DFT results

Within rSCAN, Ta5 V2 (space group R-3m) is found to have a near-Fermi-level density of states (DOS, window half-width ≈ 0.2 eV) of 1.412 states/eV per atom.
Within r2SCAN+rVV10, Fe2 Ta1 (space group Fd-3m) is found to have a near-Fermi-level density of states (DOS, window half-width ≈ 0.2 eV) of 0.973 states/eV per atom, an electron spin polarization in an energy window around EF of 35.19 % and a largest local magnetic moment (spin contribution) of 2.340 μ_B.
C1 Ge3 Pb1 Si3 (space group P3m1) was studied in r2SCAN, where its near-Fermi-level density of states (DOS, window half-width ≈ 0.2 eV) equals 0.073 states/eV per atom.
Within PBEsol+SOC, TiTa4Fe5 (space group P4/mmm) is found to have a near-Fermi-level density of states (DOS, window half-width ≈ 0.2 eV) of 0.952 states/eV per atom, a largest local magnetic moment (spin contribution) of 1.139 μ_B and a largest orbital moment magnitude on any atom of 0.043 μ_B.
Within mBEEF, Al6 Cu1 Mo2 Ni1 (space group Amm2) is found to have a near-Fermi-level density of states (DOS, window half-width ≈ 0.2 eV) of 0.411 states/eV per atom.
Within PBEsol, Sr2In6Si (space group P-3m1) is found to have a near-Fermi-level density of states (DOS, window half-width ≈ 0.2 eV) of 0.446 states/eV per atom, a G_VRH of 20.60 GPa, a Young's modulus E in the Hill approximation of 53.45 GPa, an elastic constant C11 of 71.91 GPa, an elastic constant C12 of 29.80 GPa and an elastic constant C13 of 30.69 GPa.
Au2 Cu1 Ni3 Sn2 (space group Pm) (+1.2% [100] uniaxial strain) was studied in r2SCAN, where its near-Fermi-level density of states (DOS, window half-width ≈ 0.2 eV) equals 0.529 states/eV per atom, its total energy per atom referenced to zero strain equals 0.560 meV/atom and its longitudinal stress in uniaxial tension (+) or compression (−) equals 0.922 GPa.
Fe4 Rh1 Ti5 (space group P4/mmm) was studied in LDA+SOC, where its near-Fermi-level density of states (DOS, window half-width ≈ 0.2 eV) equals 0.766 states/eV per atom, its largest local magnetic moment (spin contribution) equals 0.284 μ_B and its largest orbital moment magnitude on any atom equals 0.006 μ_B.
Ge2 Ni1 Y6 (space group P-62m) (+2% equibiaxial strain in (10-10), other strain components zero) was studied in r2SCAN, where its near-Fermi-level density of states (DOS, window half-width ≈ 0.2 eV) equals 1.336 states/eV per atom, its total energy per atom referenced to zero strain equals 7.997 meV/atom and its average in-plane stress (tensile positive) equals 2.482 GPa.
Within rev-vdW-DF2, Mg4Pt2PdAg (space group R-3m) is found to have a near-Fermi-level density of states (DOS, window half-width ≈ 0.2 eV) of 0.334 states/eV per atom.
KNbSe3 (space group Pm-3m) was studied in PBEsol, where its near-Fermi-level density of states (DOS, window half-width ≈ 0.2 eV) equals 0.490 states/eV per atom.
Mo1 Nb1 W5 (space group Cm) ((001) biaxial strain, ε = +1.5%) was studied in PBEsol (remark: doubtful: it relaxed to a cell whose proportions differ from the given one's by over 8%), where its near-Fermi-level density of states (DOS, window half-width ≈ 0.2 eV) equals 0.421 states/eV per atom, its total energy per atom referenced to zero strain equals 10.13 meV/atom and its average in-plane stress (tensile positive) equals 7.095 GPa.
Within PBEsol, Co2 Cu2 Ni3 (space group R3m) is found to have a near-Fermi-level density of states (DOS, window half-width ≈ 0.2 eV) of 0.995 states/eV per atom, an electron spin polarization in an energy window around EF of -64.27 % and a largest local magnetic moment (spin contribution) of 1.671 μ_B.
Within PBEsol, Ti3Ni4 (space group I4/mmm) is found to have a near-Fermi-level density of states (DOS, window half-width ≈ 0.2 eV) of 1.091 states/eV per atom.
Within PBEsol, Ir1 Mo7 (space group Fm-3m) is found to have a near-Fermi-level density of states (DOS, window half-width ≈ 0.2 eV) of 1.053 states/eV per atom.
Cu3 O4 Sr1 (space group P4/mmm) was studied in r2SCAN, where its near-Fermi-level density of states (DOS, window half-width ≈ 0.2 eV) equals 0.257 states/eV per atom and its largest local magnetic moment (spin contribution) equals 0.560 μ_B.
Within PBEsol, Ti3Rh2Cu2Al (space group Pmm2) (on the lattice of Ti3Co2Cu2Al) is found to have a near-Fermi-level density of states (DOS, window half-width ≈ 0.2 eV) of 0.757 states/eV per atom.
Within BEEF-vdW, Br2 Ga1 (space group P-3m1) is found to have a near-Fermi-level density of states (DOS, window half-width ≈ 0.2 eV) of 1.148 states/eV per atom, a Fermi-surface average of vF of 1.976 10⁵ m/s, a G_VRH of 3.60 GPa, a Young's modulus E in the Hill approximation of 9.84 GPa, an E − E(Cm) of 264.4 meV/atom and a Hill-averaged Poisson ratio of 0.368.
Ga3 Zr2 (space group Cmcm) was studied in r2SCAN+rVV10, where its near-Fermi-level density of states (DOS, window half-width ≈ 0.2 eV) equals 0.419 states/eV per atom.
Within LDA, full-Heusler ZrCo2Ga ((001) biaxial strain, ε = +2%) is found to have a near-Fermi-level density of states (DOS, window half-width ≈ 0.2 eV) of 0.841 states/eV per atom, a Fermi-surface average of vF of 2.512 10⁵ m/s, an electron spin polarization in an energy window around EF of 1.54 % and a largest local magnetic moment (spin contribution) of 0.179 μ_B.
Nb4Al3 (space group I4/mmm) (-3% biaxial strain in the (001) plane) was studied in r2SCAN, where its near-Fermi-level density of states (DOS, window half-width ≈ 0.2 eV) equals 0.811 states/eV per atom, its total energy per atom referenced to zero strain equals 26.96 meV/atom and its average in-plane stress (tensile positive) equals -8.217 GPa.
Within PBEsol, CrRu3Al2 (space group Cmmm) is found to have a near-Fermi-level density of states (DOS, window half-width ≈ 0.2 eV) of 0.750 states/eV per atom, an electron spin polarization in an energy window around EF of 42.82 %, a largest local magnetic moment (spin contribution) of 0.826 μ_B, an E_MAE (easy axis > 0) of -0.013 meV/atom, a uniaxial magnetocrystalline anisotropy constant Ku (positive for easy axis) of -0.167 MJ/m³ and a local orbital moment on the most magnetic species of 0.006 μ_B.
Within optB86b-vdW, Br6 Ca1 Rh1 (space group R-3) is found to have a near-Fermi-level density of states (DOS, window half-width ≈ 0.2 eV) of 0.797 states/eV per atom.
Ge1 Pb3 Sc2 (space group Pm) was studied in HSE06, where its near-Fermi-level density of states (DOS, window half-width ≈ 0.2 eV) equals 0.433 states/eV per atom.
Within HSE06, As1 C2 Pb1 V4 (space group P-6m2) is found to have a near-Fermi-level density of states (DOS, window half-width ≈ 0.2 eV) of 0.493 states/eV per atom, a G_VRH of 89.90 GPa, a Young's modulus E in the Hill approximation of 230.2 GPa, an elastic constant C11 of 286.9 GPa, an elastic constant C12 of 110.6 GPa and an elastic constant C13 of 122.5 GPa.
Hf6FeGa2 (space group P-62m) (at 8 GPa) was studied in PBEsol, where its near-Fermi-level density of states (DOS, window half-width ≈ 0.2 eV) equals 0.991 states/eV per atom.
As3 Ba1 (space group C2/m) (+1% [001] uniaxial strain) was studied in r2SCAN-L, where its near-Fermi-level density of states (DOS, window half-width ≈ 0.2 eV) equals 0.063 states/eV per atom.
Si6 Ta1 V2 (space group C222) (P = 7.5 GPa) was studied in SG4, where its near-Fermi-level density of states (DOS, window half-width ≈ 0.2 eV) equals 0.481 states/eV per atom.
Ga1 Hg3 Sr4 (space group Pmm2) was studied in rVV10, where its near-Fermi-level density of states (DOS, window half-width ≈ 0.2 eV) equals 0.940 states/eV per atom.
Within HSE06, Mn2 Nb1 Te6 (space group C2/m) is found to have a near-Fermi-level density of states (DOS, window half-width ≈ 0.2 eV) of 0.439 states/eV per atom, an electron spin polarization in an energy window around EF of 33.99 % and a largest local magnetic moment (spin contribution) of 3.939 μ_B.
Ni1 Ru1 Si1 (space group P4/nmm) was studied in WC, where its near-Fermi-level density of states (DOS, window half-width ≈ 0.2 eV) equals 1.100 states/eV per atom, its electron spin polarization in an energy window around EF equals -24.02 % and its largest local magnetic moment (spin contribution) equals 0.628 μ_B.
Sc2Cd (space group I4/mmm) was studied in vdW-DF3-opt2, where its near-Fermi-level density of states (DOS, window half-width ≈ 0.2 eV) equals 1.609 states/eV per atom and its Fermi-surface average of vF equals 2.356 10⁵ m/s.